NaAlH4 in Cmc21; at 0 K, r2SCAN; largest component of the clamped Pockels tensor: 2.48 pm/V; maximum clamped electro-optic figure of merit n³r: 15.7 pm/V; clamped n³r/ε in the optimal direction (ε parallel to the applied field): 1.60 pm/V
rhombohedral CsPbF3; at 0 K, r2SCAN; largest component of the clamped Pockels tensor: 9.38 pm/V; maximum clamped electro-optic figure of merit n³r: 43.6 pm/V; clamped n³r/ε in the optimal direction (ε parallel to the applied field): 3.17 pm/V